Fm-3m AgBr(100) on Cmcm Ta3N5(001); r2SCAN+rVV10; work of separation: 1.06 J/m²; shortest distance across: 2.31 Å; interface dipole: 1.27 eV
GaAsP (P fraction 0.5)/In0.125Al0.1875Ga0.6875As heterojunction on a (001) GaAs substrate; HSE06+SOC; electron barrier from the first layer into the second: -0.253 eV; hole barrier from the first layer into the second: -0.0975 eV; calculated first layer's gap: 1.73 eV; calculated second layer's gap: 1.38 eV
Fe(110) on NaCl(001) (rock salt structure); r2SCAN+rVV10 (remark: this method failed a lab check: a work of adhesion's change between two substrates); work of separation: 0.470 J/m²; work of adhesion (at most twice the metal's surface energy): 0.473 J/m²; contact angle: 146 degrees
bilayer with ZrSe2 on top of WS2; r2SCAN+rVV10 with HSE06 band edges (remark: this method failed a lab check: barrier for holes); hole barrier from the lower sheet into the upper: 0.117 eV
F-43m InSb(110) on Pnma GeS(001); r2SCAN+rVV10 with HSE06 band edges; valence offset (film less substrate): 0.602 eV; conduction offset (film less substrate): -0.997 eV
Er2MgSi2 (P4/mbm), (211) face; r2SCAN; work function: 3.64 eV
Si3Ge (210) [diamond structure (310)]/KMgF3 (100) stack, fit 3; r2SCAN+rVV10 with HSE06 band edges; valence offset (film less substrate): 5.80 eV; conduction offset (film less substrate): -3.17 eV
In (101)/lithiophosphate-structured Li3PO4 (110); r2SCAN+rVV10; spacing: 2.70 Å